First-principles data

When CO2 adsorbed on the Ir(111) surface precovered with 13.6 × 10^14 F atoms/cm² (A = 1.03 nm²) is calculated with RPBE//rev-vdW-DF2 (remark: the same calculation in rev-vdW-DF2 missed its lab check on clean surfaces; it binds differently on the clean surface), the ΔΔE_ads vs. clean surface (positive = weaker binding) is -0.03 eV.
We ran ωB97M-V/SMD//B3LYP-D4 on Ge-Si bond breaking by OH⁻(aq) in SiGe modeled as a GeHF2-SiH3 cluster (3 added explicit waters, c(etchant) = 1 mol/L, along the associative path) (remark: this method missed its lab check; no saddle was found, so a constrained structure stands in for it) and found that its electronic energy of transition state 1 (germanium–oxygen bond formation) referenced to the infinitely separated reactants is -26.2 kJ mol⁻¹ and its electronic energy ΔE of the second TS (rupture of the Ge–Si bond) measured from the separated reactants is 21.8 kJ mol⁻¹.
We ran r²SCAN+rVV10 on N,N'-diisopropyl-N'',N''-dimethylguanidine adsorbed on α-cristobalite SiO2(101) with 4.9 single silanols per nm² (coverage 0.61 per nm², reacted: C9H22N3 (with H from the surface, unbound)) (remark: this method missed its lab check; other products may be lower) and found that its reactive adsorption energy from the gas (negative if exothermic) is -1.52 eV.
We ran RPBE//r²SCAN+rVV10 on the etch step (*C)3Si(OH) + H2O(g) → (*C)2Si(OH)2 + *CH (H2O breaking the Si-C back bond) on OH-terminated 4H-SiC(0001) (one OH per surface Si atom) (in-plane cell area of 0.98 nm²) (remark: not checked against measurements; on the hexagonally stacked one of this polytype's two terraces) and found that its reactant adsorption energy (negative if bound) is -0.05 eV, its reaction energy from separated reactants to product is 2.85 eV and its product energy relative to the separated reactants at the best site found is 2.71 eV.
We ran optB88-vdW//rev-vdW-DF2 on the reaction Rh(hfac)(CO)2* + O* → Rh(CF3C(O)CC(CF3)O)(CO)2* + OH* on Rh(211) (hfac: hexafluoroacetylacetonate) (remark: this method puts whole depositions too far uphill) and found that its reaction energy for separately adsorbed reactants and products is -0.21 eV.
When an O atom (bonded to 2 In and 1 Ga at 1.83 to 2.13 Å) in In-Ga-Zn oxide (amorphous, 1:2:1 metal atomic ratio) (defect-free, melt-quenched sample 2) is calculated with DFT (r2SCAN) (remark: such values missed their lab check; a learned potential made the glass), the oxygen-17 quadrupolar coupling C_Q is 5.10 MHz and the asymmetry parameter of the nuclear quadrupole interaction is 0.58.
We ran optB88-vdW//rev-vdW-DF2 on CH3CH2CH3 adsorbed on Si-terminated IrSi(011) (axes b < a < c) (remark: the same calculation in rev-vdW-DF2 missed its lab check) and found that its adsorption energy ΔE_ads (exothermic negative) is -0.42 eV and its reaction energy of formation from gaseous CH4 and gaseous H2 is 0.92 eV.
We ran LAK ΔSCF on r²SCAN geometries on an O atom (neighbours Ga at 1.82 Å (which has 4 O), Zn at 1.95 Å (4 O), In at 2.09 Å (3 O); 2.6 Å from the defect) at an O vacancy (charge 0; the missing O was bonded to 1 In and 3 Zn; nearest metals In at 1.4 Å, Zn at 1.7 Å, Zn at 2.1 Å, Zn at 2.4 Å and Ga at 3.7 Å) in amorphous InGaZnO4 (cooled at 270 K/ps) (remark: not checked against measurements; a learned potential made the glass) and found that its O 1s XPS binding energy shift vs. the mean over O atoms in the defect-free film is 0.34 eV.
We ran optB88-vdW//rev-vdW-DF2 on the reaction CNH* → NH* + C* on Al/Co-terminated CoAl(110) (remark: the same calculation in rev-vdW-DF2 missed its lab check) and found that its barrier height from the adsorbed reactant to the transition state is 1.10 eV.
We ran HSE06-D3(BJ)//r²SCAN+rVV10 on the reaction HfCl4* → Hf vacancy + HfCl4(g) at a top Hf atom (originally bonded to 6 F) on non-crystalline HfOF2 (cell area 1.39 nm²) (remark: not checked against measurements; a state may be metastable; one site of one small amorphous model) and found that its desorption energy (E_des) of the etch product is 2.19 eV.
When the V_{N} defect in beta-Si3N4 (charge +2, spin 1/2, on the N site with 3 Si at a mean 1.73 Å, about Cs symmetry, nucleus: Si with 3 N at 1.68 Å, with the most spin) is calculated with PBEsol on HSE06 geometries (remark: this charge is never the stable one), the Voronoi atomic spin population ρ is 0.198 electrons.
When the aqueous equilibrium [Ni(H2O)6]²⁺ + C4H5NO4²⁻ ⇌ [Ni(C4H5NO4)(H2O)3] + 3 H2O (ligand, in any protonation state: iminodiacetate) is calculated with r²SCAN-D4/SMD//B3LYP-D4 with no outer waters (remark: the same calculation in ωB97M-V/SMD missed its lab check; the method's mean absolute error on like measurements is 8.8 log units), the log10 of the stability constant at 25 °C is 23.3.
When the dissociation of SiClOCH(CH2N(CH3)2)(CH3)* into dmap* and SiCl* on the Ni-terminated δ-Ni2Si(100) surface (axes b < a < c) (dmap: 1-dimethylamino-2-propoxide) is calculated with optB88-vdW//rev-vdW-DF2 (remark: not checked against measurements), the reaction energy for separately adsorbed reactants and products is 0.50 eV.
We ran transition-state theory on HSE06-D3(BJ)//r²SCAN+rVV10 on H2O adsorbed on a full inhibitor layer of butylamine (bound by BuNH2 + OH* → C4H10N* + H2O; 4.2 per nm²) on a-HfO2 (6.7 OH/nm²) (supercell area of 1.19 nm²) (remark: r2SCAN+rVV10 missed its lab check on layers' densities and losses; one patch of a glass that a learned potential made) and found that its activation energy for molecular desorption from the Arrhenius equation at 250 °C is 0.73 eV, its log10(k_des/s⁻¹) for molecular desorption at 150 °C is 8.2, its log10(k_des/s⁻¹) for molecular desorption at 250 °C is 9.9, its log10(k_des/s⁻¹) for molecular desorption at 350 °C is 11.0 and its log10(k_des/s⁻¹) for molecular desorption at 450 °C is 11.8.
When the C_{Si}-Sb_{Si} associate in Si (charge 0, spin 1/2, about C3v symmetry, nucleus: Si with 3 Si at 2.34 Å and 1 Sb at 2.57 Å, 4.32 Å from the atom with the most spin, mean of 3 alike) is calculated with hybrid DFT (HSE06), the Voronoi atomic spin population ρ is 0.048 electrons, the atomic s spin population ρs (PAW sphere) is 0.001 electrons, the p-orbital spin population in the atom's PAW sphere is 0.011 electrons and the atomic d spin population ρd (PAW sphere) is 0.002 electrons.
We ran CCSD(T) with measured sublimation enthalpies and rev-vdW-DF2's formation energy of the solid on the reaction Rh(acac)(CO)2(g) + 2 SiH2Cl2(g) → RhSi(s) + CH3CCH(g) + SiCl2(g) + CH2CO(g) + 2 CO(g) + 1/2 H2(g) + 2 HCl(g) + H2O(g) (acac: acetylacetonate) and found that its enthalpy change of the reaction at 298 K is 4.52 eV.
We ran ωB97M-V/SMD//B3LYP-D4 with no outer waters on the dication [Co(C3H4N2)(H2O)5]²⁺ in water (octahedral, quartet, ligand bound by 1 ring N, protonated at ring N; ligand, in any protonation state: pyrazole) and found that its IAO partial charge of Co is 1.42 e, its intrinsic atomic orbital charge on the pyrazole ligand is 0.12 e, its IAO charge per coordinated H2O (avg.) is 0.09 e, its net atomic charge of the most positive H from IAO population analysis is 0.435 e and its spin population ρs(Co) is 2.79.
When antiperovskite La3InN in #221 (r2SCAN-relaxed structure) is calculated with LAK + Boltzmann transport with a constant mean free path (remark: not checked against measurements; without dispersion, so weakly bound layers or chains may lie too far apart), the Δρ⊥/ρ0 (orbital, averaged over three axes, Bλ = 100 T·nm) is 1.1 %, the Δρ⊥/ρ0 (orbital, averaged over three axes, Bλ = 1000 T·nm) is 19 %, the longitudinal orbital MR ratio [ρ(B) − ρ(0)]/ρ(0) at Bℓ = 100 T nm, three-axis mean is 0.27 % and the longitudinal orbital MR ratio [ρ(B) − ρ(0)]/ρ(0) at Bℓ = 1000 T nm, three-axis mean is 2.8 %.
We ran RPBE//rev-vdW-DF2 on Al(N(CH3)2)2* + RhCl3* → Al(N(CH3)2)2Cl* + RhCl2* on the Al/Rh-terminated RhAl(110) surface (remark: the path may rise further; only an estimate, as no saddle converged) and found that its energy barrier measured from the isolated adsorbed reactants is 0.17 eV.
We ran DFT (r2SCAN) on Be diffusing interstitially in ordered Hf0.5Zr0.5O2 in #7 (an ordered alloy, path: the lowest for long-range travel along one line, charge +2) (remark: a rival form or path lies close; not checked against measurements) and found that its Em(ΔV/V0 = -1.5%, hydrostatic strain) is 0.958 eV, its Em(ΔV/V0 = +1.5%, hydrostatic strain) is 0.963 eV, its diffusion barrier at -2% equibiaxial strain in the (001) plane is 0.936 eV, its diffusion barrier at +2% equibiaxial strain in the (001) plane is 0.957 eV, its activation energy for migration with uniaxial stress along [100] giving -1% strain is 0.949 eV and its activation energy for migration with uniaxial stress along [100] giving +1% strain is 0.971 eV.
When the reaction CH3N(CH2)CH2O* + O* → CH3N(CH2)CHO* + OH* on the Cu(111) surface is calculated with r²SCAN+rVV10//rev-vdW-DF2 (remark: not checked against measurements), the reaction energy for separately adsorbed reactants and products is -0.70 eV.
We ran HSE06 on r²SCAN geometries on an H atom (neighbours Zn at 1.85 Å (which has 5 O), Zn at 1.86 Å (4 O); nearest O at 2.57 and 2.58 Å) with the most spin in its sphere at interstitial H (charge 0; as H on metal; nearest metals Zn at 1.9 Å, Zn at 1.9 Å, In at 2.8 Å, In at 3.0 Å and Ga at 3.2 Å) in amorphous In-Ga-Zn oxide (In:Ga:Zn = 2:3:1) (remark: a learned potential made the glass; this form is never the stable one in HSE06) and found that its s contribution to the local spin moment in the PAW sphere is 0.238 electrons.
When the reaction Ru(cymene)* → Ru(cyclo[C(C(CH3)2)CHCHC(CH3)CHCH])* + H* on Ru(0001) (cymene: p-cymene) is calculated with optB88-vdW//rev-vdW-DF2 (remark: this method puts whole depositions too far uphill), the reaction energy for separately adsorbed reactants and products is -0.18 eV.
When a-SiOₓ, x = 1.5, with a single Ca interstitial (in the 0 charge state, mean over the most stable site of each cell) is calculated with DFT (r2SCAN) (remark: not checked against measurements; the glass is a bond-switching model; charge or spin leaves the guest in some cells; the glass settled further in some cells), the insertion energy relative to bulk Ca is -0.24 eV and the formation energy with μ_Ca set to the energy of an isolated Ca atom is -2.35 eV.